Calculated properties

formula  symmetry  case  functional  remark  result
cubic BiIn  #216  (110) plane strained biaxially by +1%  PBE  -  theoretical band gap 0.00 eV
InGaScAlO6  Cm  +1.5% biaxial strain in the (001) plane  PBE  -  energy relative to the unstrained cell 4.501 meV/atom; mean in-plane stress, positive in tension 4.142 GPa
orthorhombic ordered Hf0.125Ti0.875Si  #47  under uniaxial strain of +0.8% in the [010] direction  PBEsol  -  density of states within about 0.4 eV of the Fermi level 0.580 states/eV per atom; energy relative to the unstrained cell 0.381 meV/atom; uniaxial stress, positive in tension 1.293 GPa
tetragonal TaSbSe5  #107  -  PBE  -  volume 48.3 Å³ per atom
trigonal AlAuSeTe  #156  under an applied pressure of 2 GPa  PBE  -  volume 27.6 Å³ per atom
O3-CoNaO2  -  -  PBEsol  -  hole mass (harmonic mean over directions) 4.273 m_e
LiMn4O8  R-3m  -  LDA  -  magnetic moment 0.85 μB per atom
orthorhombic WSnO5  #31  -  PET-MAD-S 1.6 (machine-learned potential)  -  volume 14.0 Å³ per atom
orthorhombic AgSe  #62  at the lattice parameters of AgTe  PBE  -  mean distance to the nearest neighbour 2.553 Å; mean distance from the Se site to its first shell of neighbours 2.870 Å
hexagonal Zn3LuPAs2  #187  -  LDA  -  lattice constant a 4.324 Å; lattice constant c 10.21 Å; density 5.540 g/cm³; mean distance to the nearest neighbour 2.354 Å; shortest distance from Lu to its first shell of neighbours 2.497 Å; longest distance from Lu to its first shell of neighbours 2.497 Å
rhombohedral InCuAg2Au  #160  under an applied pressure of 6 GPa  PBEsol  doubtful  density of states within about 0.2 eV of the Fermi level 0.264 states/eV per atom
rhombohedral ScLaB2O6  #148  under uniaxial strain of -1.5% in the [11-20] direction  r2SCAN  -  lattice constant c 16.63 Å; density 4.240 g/cm³; mean distance to the nearest neighbour 1.557 Å; shortest distance from Sc to its first shell of neighbours 2.101 Å; longest distance from Sc to its first shell of neighbours 2.120 Å; mean transverse strain 0.605 %
SnCuO2  -  2D form, uniaxial strain ε_xx = +1%, x ∥ shortest lattice vector  PBEsol  -  energy relative to the unstrained cell 0.534 meV/atom
orthorhombic PbGeS2  #26  -  rev-vdW-DF2  -  longest distance from S to its first shell of neighbours 2.507 Å
trigonal ordered Sn0.2Si0.8C  #156  under uniaxial strain of -3% in the [1-100] direction  HSE06  -  theoretical band gap 1.07 eV
Ti2Ga  P63/mmc  -  LDA  -  density of states within about 0.2 eV of the Fermi level 1.213 states/eV per atom